First-principles data

r²SCAN gives Ta3AsS3 (No. 176) a theoretical band gap with spin-orbit coupling of 0.00 eV.